First-principles data

* bare W(110) slab, reaction [C4H10O3Si]H* + HfCp(NMe2)3 → [C4H10O3Si]Hf(C5H5)(NMe2)2* + HNMe2 (HfCp(NMe2)3 = (cyclopentadienyl)tris(dimethylamido)hafnium) at a full inhibitor layer of butyltrihydroxysilane (bound by Si(nBu)(OH)3 → SiC4H11O3* + ½ H2; 5.4 per nm²), less one molecule per cell,, A = 1.48 nm², P = 10 Pa: transition-state theory on r²SCAN+rVV10 (remark: not checked against measurements; a product has no bond to the surface, and might desorb; an unconfirmed saddle; the reference layer relaxed to a lower form; with estimated vibrations) log10 k$_r$ (reverse reaction, k$_r$ in s⁻¹) at 250 °C 6.1
* clean (100)-oriented TiN surface, reaction [C6H6N]* + Mo(CO)6 → [C6H6N]Mo(CO)5* + CO at a full inhibitor layer of aniline (bound by aniline → C6H6N* + ½ H2; 4.5 per nm²), less one molecule per cell,, A = 1.78 nm², P = 10 Pa: transition-state theory on rev-vdW-DF2//r²SCAN+rVV10 (remark: not checked against measurements; with estimated vibrations) log10 k$_r$ (reverse reaction, k$_r$ in s⁻¹) at 250 °C 8.5, log10 of the fraction of impinging molecules that react at 250 °C -18.7
* bare Cu(111), reaction [C5H7O2]* + HfCp(OMe)3 → OMe* + [C5H7O2]Hf(C5H5)(OMe)2* (HfCp(OMe)3 = (cyclopentadienyl)trimethoxohafnium) at a full inhibitor layer of acetylacetone (enol) (bound by Hacac → C5H7O2* + ½ H2; 2.7 per nm²), 1.48 nm² cell, gas at 10 Pa: transition-state theory on optB88-vdW//r²SCAN+rVV10 (remark: not checked against measurements; a higher saddle may lie on the way; a product has no bond to the surface, and might desorb; an unconfirmed saddle; with estimated vibrations) log10 k$_r$ (reverse reaction, k$_r$ in s⁻¹) at 250 °C 1.0
* m-HfO$_2$($\bar{1}$11) with surface chlorine in both bridging (6.9 nm⁻²) and terminal (2.3 nm⁻²) positions, reaction Mo(PhEt)2 → Mo(PhEt)* + PhEt (Mo(PhEt)2 = bis(ethylbenzene)molybdenum), A = 1.31 nm², P = 10 Pa: transition-state theory on HSE06-D3(BJ)//r²SCAN+rVV10 (remark: r2SCAN+rVV10 missed its lab check on sticking probabilities; a lower path may exist; a spin crossing wasn't calculated; includes the strain of a crowded layer; the saddle may be that of another motion) log10 k$_r$ (reverse reaction, k$_r$ in s⁻¹) at 250 °C 6.0, log10 of the fraction of impinging molecules that react at 250 °C -11.6
* bare Ru(0001), reaction RuO4 → RuO3* + O* at a full inhibitor layer of butyltrihydroxysilane (bound by Si(nBu)(OH)3 → SiC4H11O3* + ½ H2; 5.1 per nm²), 1.57 nm² cell, gas at 10 Pa: transition-state theory on rev-vdW-DF2//r²SCAN+rVV10 (remark: not checked against measurements; from a constrained structure, not a true saddle; other bonds change too; with estimated vibrations) log10 k$_r$ (reverse reaction, k$_r$ in s⁻¹) at 250 °C 0.8